Formula  Space group  Theory  Cell volume per atom [A^3/atom]
Zr$_2$Fe$_2$Rh$_2$GaAl  P$\bar{4}$m2, tetragonal  r²SCAN  15.3
C$_{16}$H$_{12}$N$_2$S$_4$  P$\bar{1}$, triclinic  r2SCAN+rVV10  11.2